Computed values

Co9FeCr2N3 (P-3m1, trigonal) was studied in PBEsol+SOC, where its net spin moment equals 1.38 μ_B/atom.
MgCoPt2B (P4/mmm) (on the lattice of MgCoNi2B) was studied in vdW-DF, where its net spin moment equals 0.00 μ_B/atom.
Within DFT-r2SCAN, Al5AuMn4 (P4/mmm, tetragonal) is found to have a net spin moment of 1.09 μ_B/atom.
Within DFT-r2SCAN, MnZnS2 (P3m1) (spins ferromagnetic) is found to have a net spin moment of 1.25 μ_B/atom.
Sm4SbSe3 (I4/mmm, tetragonal) (-1% (001) biaxial strain) was studied in DFT-HSE06 (remark: doubtful: the cells may be in different spin or electronic states, so their differences needn't come from the stated change), where its net spin moment equals 2.88 μ_B/atom.
MgSc5Mn3Ni3 (Imm2) was studied in optPBE-vdW, where its net spin moment equals 0.51 μ_B/atom.
infinite-layer NiLaO2 was studied in DFT (LDA), where its net spin moment equals 0.03 μ_B/atom.
Ni2SbAsO8 (Imm2, orthorhombic) was studied in DFT-r2SCAN, where its net spin moment equals 0.17 μ_B/atom.
Fe (Fm-3m, cubic) (+1.5% axial strain in the [111] direction) was studied in DFT-PBEsol (remark: doubtful), where its net spin moment equals 0.45 μ_B/atom. Experiment gives unstrained Fe (Im-3m) a saturation moment per atom of 2.22 μB (bulk).
MnGeO2 (Cmc21, orthorhombic) (-2% (010) biaxial strain) was studied in SCAN+rVV10, where its net spin moment equals 0.00 μ_B/atom.
Within DFT-HSE06, rutile VO2 (+1.2% axial strain in the [110] direction) is found to have a net spin moment of 0.33 μ_B/atom.
Within DFT (LDA), SrFeCr2O8 (P-3m1) (+1% uniaxial strain along [11-20]) is found to have a net spin moment of 0.33 μ_B/atom.
H4CuO2Cl2 (Pmna) was studied in r2SCAN+SOC, where its net spin moment equals 0.11 μ_B/atom.
NpCl4 (I41/amd, tetragonal) was studied in sX-LDA, where its net spin moment equals 0.60 μ_B/atom.
Within DFT-PBEsol, Pd2Co5 (C2/m, monoclinic) is found to have a net spin moment of 1.33 μ_B/atom.
Within HSE06+SOC, NdSH (P4/nmm, tetragonal) is found to have a net spin moment of 0.98 μ_B/atom.
CoBaO2 (Cmme, orthorhombic) (+0.75% (010) biaxial strain) was studied in DFT-r2SCAN, where its net spin moment equals 0.00 μ_B/atom.
TaFePb2O6 (Pmm2, orthorhombic) was studied in LDA+U (remark: not the ground state), where its net spin moment equals 0.50 μ_B/atom.
Ga4Co4Fe4NbTa3 (P-43m, cubic) (pressure: 4 GPa) was studied in DFT-PBEsol, where its net spin moment equals 0.25 μ_B/atom.
SnCuU (P63/mmc, hexagonal) (+3% (0001) biaxial strain, out-of-plane dimension fixed) was studied in AM05, where its net spin moment equals 0.85 μ_B/atom.
RuCo4Ni3 (Pmmm) was studied in mBEEF, where its net spin moment equals 1.34 μ_B/atom.
InFe6Ta (P4/mmm, tetragonal) was studied in SCAN+rVV10, where its net spin moment equals 1.55 μ_B/atom.
CsCl-type CoSi (+1.6% axial strain in the [001] direction) was studied in rSCAN, where its net spin moment equals 0.45 μ_B/atom.
Within LAK, Co8WTiTa2 (P-4m2, tetragonal) (pressure: 2 GPa) is found to have a net spin moment of 1.23 μ_B/atom.
Within DFT-PBEsol, RuFeCa3O8 (R3m, rhombohedral) is found to have a net spin moment of 0.31 μ_B/atom.
Co2ScO6 (P-31m) (on the lattice of Co2BiO6) was studied in r2SCAN-L, where its net spin moment equals 0.33 μ_B/atom.
Sm2Cu2In (Cmmm) was studied in DFT-PBEsol, where its net spin moment equals 2.37 μ_B/atom.
Within DFT-PBEsol, Ru2TaZrBa4O12 (R-3m, rhombohedral) (-1% (0001) biaxial strain) is found to have a net spin moment of 0.15 μ_B/atom.
Within optB88-vdW, IrMnP (P-62m, hexagonal) is found to have a net spin moment of 1.04 μ_B/atom.
ScCo2Sn (Fm-3m) was studied in DFT (LDA), where its net spin moment equals 0.25 μ_B/atom. In the lab, it shows a saturation moment per atom of 0.255 μB (at 4.2 or 5 K).
CrZr4N5 (R-3m, rhombohedral) (+3.6% axial strain in the [0001] direction) was studied in DFT-PBEsol (remark: doubtful), where its net spin moment equals 0.21 μ_B/atom.
Zn4FeHf5 (P4/mmm, tetragonal) was studied in DFT-HSE06, where its net spin moment equals 0.05 μ_B/atom.